Q: What does hybrid DFT (HSE06) give for a defect pair of Cl replacing O and Ca replacing Zr (ClO–CaZr) in monoclinic zirconium(IV) oxide (charge -2, spin 1/2, on the O site with 3 Zr at a mean 2.09 Å, about C1 symmetry, nucleus: Zr with 7 O at 2.07 to 2.29 Å, 3.11 Å from the atom with the most spin) (remark: hardly checked against measurements for such a metal; much of the isotropic part may be the PAW potential's error; the isotropic part is numerically unsure by about 3 MHz; the orbital term is left out, and may be large; the isotropic part lacks core polarization)?
A: The ⁹¹Zr isotropic hyperfine coupling constant is 31.6 MHz.

Task: estimate the PBEsol on HSE06 geometries result for a defect pair of interstitial N and Sc replacing Al (Nᵢ–Sc_Al) in AlN (aluminium nitride) (charge +2, spin 1/2, about Cs symmetry, nucleus: Al with 4 N at 1.83 to 1.93 Å, 1.93 Å from the atom with the most spin, mean of 2 alike) (remark: the isotropic part lacks core polarization).
Answer: a_iso(²⁷Al) 31.5 MHz and axial part b of the aluminum-27 hyperfine interaction (A∥ = A_iso + 2b) 7.58 MHz

Task: estimate the PBEsol on HSE06 geometries result for Ga on Ge's site next to a vacancy of Ge in diamond-cubic Ge (Fd-3m) (at the measured lattice, charge -2, spin 1/2, about Cs symmetry) (remark: probably depends on the cell's size; sensitive to the k-mesh).
Answer: total net spin on gallium atoms 0.01 electrons and total net spin on germanium atoms 0.99 electrons

Task: estimate the DFT (LDA) result for Mg/W co-doped tetragonal ZrO₂ (P42/nmc) with 6.25% Mg and 6.25% W on the cation sites (stress-free, Zr₂₈Mg₂W₂O₆₄ SQS supercell, one configuration) (remark: not checked against measurements; the tetragonal cell is distorted, and is tetragonal only on average).
Answer: average high-frequency dielectric constant ε∞ 5.52

Task: estimate the DFT (r2SCAN) result for an O atom (bonded to 2 In and 1 Ga; 3.25 Å from the defect) at an O vacancy (charge 0; the missing O was bonded to 3 In; nearest metals In at 1.6 Å, In at 1.9 Å, In at 2.3 Å, In at 3.3 Å and In at 3.5 Å) in non-crystalline In-Ga oxide of metal composition In:Ga = 2:1 (remark: not checked against measurements; a learned potential made the glass; with the core hole its sign may differ).
Answer: initial-state O 1s core-level binding energy shift relative to the O average in the defect-free film -0.76 eV and O 1s BE shift (initial state only, same atom, defective minus pristine) -0.05 eV

Task: estimate the DFT (r2SCAN) result for Co diffusion along the coincidence interface of Ru(0001) with Si-terminated 3C-SiC(111) (4:3 supercell match, relative rotation 30°, with the strain (1.4% and 1.4%) applied to SiC) (remark: this method missed its lab check; an idealized interface).
Answer: segregation energy referenced to the solute's lowest-energy site in bulk Ru (negative values favor segregation) -0.36 eV

Q: What does HSE06 band edges on the r2SCAN+rVV10 line-up give for a ferroelectric o-phase (Pca21) ZrO₂ (001) layer between two grounded W (110) contacts (8 cation planes thick, bcc W strained to fit the film, abrupt single-domain model, polarization counted from cubic fluorite, with 1/2 O added and 1/2 H added for each outermost cation at its top interface, polarized toward the top interface) (remark: this method missed its lab check)?
A: The Schottky barrier for electrons ΦBn (P away from the contact) is 1.96 eV, the electron barrier Φe at the interface with positive bound polarization charge is 1.73 eV, the hole barrier Φh at the interface with negative bound polarization charge is 3.61 eV and the hole SBH at the interface on the head side of the polarization vector is 3.83 eV.

Q: What does PBEsol on r2SCAN+rVV10 geometries give for an unsupported 8-cation-layer (101) slab cleaved from ferroelectric o-Hf₀.₅Zr₀.₅O₂ (Pca21) (polarization along c, alternating Hf and Zr planes, 1 F⁻ adsorbed on the positive surface and as many O replaced by F on the negative surface per 37 Å² cell) (remark: not checked against measurements; the bare film is only metastable)?
A: The per-pair energy of placing charges on the bare film's surfaces by reaction with HF and elimination of H₂O (negative means energetically favourable) is -3.831 eV.

Task: estimate the DD-r2SCAN result for a defect pair of a H interstitial and Ti replacing Si (Hᵢ–Ti_Si) in 4H-carborundum (Si k-site, spin moment 1 μB at q = 0, 0 μB at q = -1, not the ground-state structure at q = 0 but a metastable one) (remark: one charge is never the lowest (negative U); such values missed their lab check).
Answer: emission FWHM at 0 K for electron capture in charge state 0 0.44 eV and luminescence band width at 0 K for capture of a hole by the defect with charge -1 0.33 eV

Q: What does harmonic transition-state theory on optB88-vdW//rev-vdW-DF2 give for MoO₂Br₂* + H* → MoO₂Br* + HBr* on Mo(321) predosed to 10.8 H per nm² (supercell area of 1.11 nm²) (remark: the same calculation in rev-vdW-DF2 missed its lab check on clean surfaces' barriers; it may split as it lands; a ligand has nearly left the adsorbed molecule; the layer rearranges into a higher form than its reference, and a lower one may exist; close to its periodic image, so may depend on the cell's size; the path's real top is probably higher; only an estimate, as no saddle converged; may be too fast, as any rise to the separated fragments isn't counted)?
A: The log10(kf/s⁻¹) at 200 °C, per site at unit coverages is -6.9, the log10(kf/s⁻¹) at 300 °C, per site at unit coverages is -3.1 and the log10(kf/s⁻¹) at 400 °C, per site at unit coverages is -0.4.

Task: estimate the LAK on r2SCAN geometries result for an O atom (neighbours Ga at 1.93 Å (which has 4 O), In at 2.10 Å (4 O), In at 2.26 Å (5 O), In at 2.29 Å (4 O); 5.27 Å from the defect) at an O vacancy holding one H (charge 0; as H on metal; the missing O was bonded to 2 In and 1 Ga; nearest metals Ga at 2.1 Å, In at 2.4 Å, In at 2.8 Å, In at 3.2 Å and In at 3.5 Å) in non-crystalline In–Ga–Zn oxide with [In]:[Ga]:[Zn] = 10:1:1 (remark: not checked against measurements; a learned potential made the glass; it may ionize in a larger cell; this form is never the stable one in HSE06).
Answer: one-third of the trace of the ¹⁷O hyperfine tensor -96.0 MHz, smallest-magnitude principal value of the ¹⁷O hyperfine tensor -87.0 MHz, ¹⁷O hyperfine coupling Ayy (intermediate-magnitude principal value) -87.0 MHz and largest-magnitude ¹⁷O A-tensor principal component -116 MHz

Q: What does rev-vdW-DF2 give for CCHCHCC(ads) → CHCHC(ads) + C2(ads) on ScSi(010) (Sc/Si termination, cell axes c < a < b)?
A: The C–C distance at the transition state (breaking bond) is 1.92 Å, the magnitude of the TS imaginary frequency with the slab atoms held fixed is 285 cm-1, the net adsorbate charge at the transition state from Bader analysis is -3.81 e and the ZPE correction to the forward barrier is -0.05 eV.

Task: estimate the r2SCAN+rVV10 result for zinc blende AlN with Mg on 25% of the cation sites and Hf on 25% of the cation sites (stress-free, one quasi-random Al24Mg12Hf12N48 cell) (remark: not checked against measurements).
Answer: total energy relative to the wurtzite structure 171.7 meV per formula unit

Task: estimate the hybrid DFT (HSE06) result for Cr replacing B (CrB) in cubic boron nitride (charge -2, spin 5/2, about Td symmetry, nucleus: B with 4 N at 1.55 to 1.57 Å, 4.41 Å from the atom with the most spin, mean of 12 alike).
Answer: CQ(¹¹B) -0.25 MHz, quadrupole asymmetry parameter 0.03, Voronoi spin population of the atom 0.005 electrons and p-projected spin magnetization within the atom's PAW sphere 0.002 electrons

Q: What does ωB97M-V/C-PCM//B3LYP-D4 give for the cleavage of the Ga–As bond by HF in water for the Ga(OH)₂(H₂O)-AsH₂ cluster model of GaAs (4 additional explicit water molecules, 1 M etchant, pathway in which the metal first binds the incoming group) (remark: this method missed its lab check; includes the metal's uptake of water; the metal may hold too few waters)?
A: The Gibbs free energy of association of the separated reactants into the reactant complex at 25 °C is -9.0 kJ/mol, the relative Gibbs energy of TS1 (Ga-F formation, 25 °C, separated reactants taken as zero) is 9.8 kJ/mol, the ΔG of the first intermediate (bond unbroken, new non-aqua ligand on the metal) vs. separated reactants at 25 °C is -38.1 kJ/mol, the G_rel of the 2nd TS (H transfer, 25 °C, reference: reactants at infinite separation) is 53.4 kJ/mol, the Gibbs free energy of the second intermediate (bond intact, new non-water ligand on the metal) relative to the separated reactants at 25 °C is 5.2 kJ/mol and the ΔG of the product complex vs. separated reactants (25 °C) is -12.4 kJ/mol.

Task: estimate the hybrid DFT (HSE06) result for an As-site vacancy near the interface of Al₂O₃ atop As-terminated GaAs(001) (3.6 Å into the GaAs from interface 1, the upper As-terminated (001) face of GaAs against Al2O3, at a site bonded to 4 Ga) (remark: one site in one model).
Answer: net magnetic moment (spin only) in charge state +3 0.00 μ_B and shortest Ga-Ga distance across the vacancy in charge state +3 4.79 Å

Q: What does PBEsol on r2SCAN geometries give for W on Ti's site in amorphous TiB2 (mean over sites) (remark: not checked against measurements; a learned potential made the glass)?
A: The substitutional energy with respect to bulk tungsten and bulk titanium is 1.21 eV.

Q: What does DFT (r2SCAN) give for an In dangling-bond defect (two In–P back bonds, one In–O) in the interfacial region of Al₂O₃ on In-terminated InP(001) (0.5 Å into the InP from interface 1, the upper cation-terminated (001) face of InP against Al2O3, total charge 0, reaction: In• + H2O → In-OH + H) (remark: one path at one site in one model; the released atom ends up bonded, not free; the reactants have a lower arrangement; the products have a lower arrangement; only H's modes are counted; not checked against measurements)?
A: The ΔZPE of the forward barrier for H is -0.188 eV, the zero-point energy of the transition state minus that of the reactant state, with deuterium is -0.133 eV, the ZPE correction to the reverse activation energy (H) is -0.088 eV, the ΔE_ZPE,rev (D) is -0.062 eV, the ΔE_ZPE (reaction, H) is -0.100 eV and the ZPE correction to the reaction energy (D) is -0.071 eV.

Q: What does PBEsol on HSE06 geometries give for N on P's site next to S on P's site in zinc-blende GaP (F-43m) (charge 0, spin 1/2, about Cs symmetry, nucleus: P with 4 Ga at 2.35 to 2.43 Å, 2.43 Å from the atom with the most spin, mean of 2 alike) (remark: this charge is never the stable one)?
A: The Voronoi spin population of the atom is 0.039 electrons.

Q: What does DFT (r2SCAN) give for Ru at a Si site of the [001] Σ5 (310) symmetric tilt grain boundary in C1 (CaF2-type) NiSi₂ (substitutional at the most compressed Si site, one solute per 0.92 nm²) (remark: not checked against measurements)?
A: The E_seg vs. substitutional solute in bulk NiSi₂ (E_seg < 0: segregation favored) is 1.13 eV.

Task: estimate the DFT (r2SCAN) result for interphase-boundary diffusion of P along coincidence-matched Cu(111)/N-terminated WC-prototype TaN(0001) (4:3 supercell match, relative rotation 30°, with the strain (-0.6% and -0.6%) applied to TaN) (remark: this method missed its lab check; an idealized interface).
Answer: diffusion activation energy along [1̄01], including any defect formation 1.54 eV, diffusion activation energy along [12̄1], including any defect formation 1.54 eV, activation energy in the easiest direction minus the bulk value 0.04 eV and ΔQ + E_seg for the direction of lowest activation energy, with ΔQ = Qgb − Q_bulk -0.41 eV

Q: What does ωB97X-D3(BJ) give for the reactant complex of the gas-phase abstraction MoCp2Cl2 + SiH3 → MoCp2Cl + SiH3Cl (doublet)?
A: The interatomic distance R(Mo-Cl) for the bond cleaved during the reaction is 2.44 Å, the MBO of the Mo–Cl bond that breaks in the reaction is 0.89, the Si–Cl distance (bond formed in the reaction) is 3.17 Å and the MBO(Si–Cl) for the bond formed during the reaction is 0.08.

Q: What does DD-PBE0 on r2SCAN geometries give for an extra W atom in hydrogenated amorphous carbon (a-C:H) with 36% H (mean over cells' lowest sites) (remark: not checked against measurements; the glass is a bond-switching model; an electronic state is unsure)?
A: The (+1/0) charge transition level above the VBM is 0.91 eV.

Task: estimate the G0W0@ωB97X-D3(BJ)//ωB97X-D3(BJ) result for gaseous Si(CF3)Cl2 (name: dichloro(trifluoromethyl)silicon) (remark: not checked against measurements).
Answer: IE of occupied level 19, numbered from the top with degenerate levels merged 23.7 eV, IE of occupied level 20, numbered from the top with degenerate levels merged 25.9 eV, IE of occupied level 21, numbered from the top with degenerate levels merged 26.6 eV, IE of occupied level 22, numbered from the top with degenerate levels merged 38.2 eV and IE of occupied level 23, numbered from the top with degenerate levels merged 40.8 eV

Q: What does HSE06 on r2SCAN geometries give for a Ga atom (neighbours O at 1.84, 1.86, 1.91 and 1.94 Å; nearest metal Ga at 2.81 Å; 4.01 Å from the defect) at an O vacancy with two H 3.0 Å away (charge +1; as H2; the missing O was bonded to 1 Ga and 2 Zn; the metals nearest to the vacant site are Ga at 1.8 Å, Zn at 2.6 Å, Zn at 2.8 Å, In at 3.1 Å and Ga at 3.7 Å) in low-density non-crystalline InGaZnO₄ (mass density 4.75 g/cm³) (remark: not checked against measurements; a learned potential made the glass; the structure isn't a minimum in HSE06; this method's Ga and In couplings were 30 to 70% too small in two measured radicals; the isotropic part lacks core polarization; this form is never the stable one in HSE06)?
A: The isotropic ⁶⁹Ga hyperfine interaction A_iso is 33.4 MHz, the ⁶⁹Ga principal HFCC (smallest in magnitude) is 32.1 MHz, the principal ⁶⁹Ga HFCC (middle in magnitude) is 33.2 MHz and the ⁶⁹Ga HFC tensor principal value of greatest magnitude is 35.1 MHz.

Q: What does HSE06 on r2SCAN geometries give for Ir interstitial in a-La₂Hf₂O₇ (q = +1 e, Fermi level in mid-gap, arithmetic mean over the global-minimum sites of the cells) (remark: not checked against measurements; a learned potential made the glass)?
A: The E_sol vs. isolated Ir atom is -4.14 eV.

Q: What does DFT (PBEsol) give for Ruddlesden-Popper Sr5Ti4O13 with 1 Pb for Sr in 2 formula units (stress-free, space group P1, the ideal Ruddlesden-Popper cell's axes a ≤ b) (remark: the same calculation in PBEsol on the r2SCAN+rVV10 structure missed its lab check)?
A: The ion-clamped dielectric constant in the a direction is 6.13, the high-frequency relative permittivity ε∞ in the b direction is 6.05 and the c-axis electronic dielectric constant is 5.95.

Q: What does r2SCAN+rVV10 on rescaled rev-vdW-DF2 geometries give for Al/Ni-terminated NiAl(110) with N in a subsurface interstitial position (least strongly bound atom of the N adlayer (10.0 nm⁻², 7 per cell), lowest-energy site at a depth of 2.15 to 4.3 Å, other adatoms remaining on the surface) (remark: the same calculation in rev-vdW-DF2 missed its lab check on pure metals; the layer reconstructs the surface, and other reconstructions may be lower; reference state: metastable, as a structure with a displaced host atom lies over 1 eV lower)?
A: The relative energy (on-surface nitrogen taken as zero) is 1.13 eV.

Q: What does DFT (r2SCAN) give for Ga diffusion via vacancies in TiN (titanium(III) nitride) (Fm3̄m) (substitutional on the N site, paired with V_N) (remark: not checked against measurements)?
A: The impurity–vacancy binding energy (positive if attractive) is 0.12 eV.

Task: estimate the DD-r2SCAN result for Pb on Ga's site in beta-Ga2O3 (C2/m) (on the Ga site with 6 O neighbours at a mean 2.00 Å, net spin 1 μB at charge 0 and 0 μB at charge -1) (remark: one charge is never the lowest (negative U); such values missed their lab check).
Answer: Franck–Condon energy EFC in final charge state 0, from the ground-state geometry of initial charge state -1 1.15 eV, S (q = 0, from the q = -1 geometry) 25, effective harmonic phonon energy of the q = 0 potential energy curve in the 0/-1 configuration coordinate diagram 39 meV, Franck–Condon energy EFC in final charge state -1, from the ground-state geometry of initial charge state 0 1.14 eV, S (q = -1, from the q = 0 geometry) 26 and effective harmonic phonon energy of the q = -1 potential energy curve in the 0/-1 configuration coordinate diagram 37 meV

Q: What does r2SCAN+rVV10 on rescaled PBEsol geometries give for a foreign Sn atom on the (111) crystal face of Ir (iridium) (Fm3̄m) (unreconstructed vicinal (332) surface, close-packed B-type steps (triangular microfacet), terrace width 12.5 Å, one Sn atom per 8.1 Å of step length) (remark: this method missed its lab check)?
A: The step-edge binding energy Eb (most favourable terrace site to most favourable step site, positive for attraction to the step) is 0.78 eV, the step energy change Δβ per unit length (Sn moved from terrace to step) is -95 meV/Å, the base-10 logarithm of the occupation of the most favourable step site relative to the most favourable terrace site (dilute Boltzmann approximation, 25 °C) is 13.1, the base-10 logarithm of the occupation of the most favourable step site relative to the most favourable terrace site (dilute Boltzmann approximation, 200 °C) is 8.3 and the base-10 logarithm of the occupation of the most favourable step site relative to the most favourable terrace site (dilute Boltzmann approximation, 400 °C) is 5.8.

Q: What does DFT (r2SCAN) give for an O atom (bonded to 1 In and 2 Ga at 1.81 to 2.14 Å) in non-crystalline In-Ga oxide of metal composition In:Ga = 1:1 (defect-free, melt-quenched sample 6) (remark: such values missed their lab check; a learned potential made the glass; the sign means little, as η is near 1)?
A: The nuclear quadrupole coupling constant C_Q of ¹⁷O is 4.59 MHz and the η (EFG) is 0.95.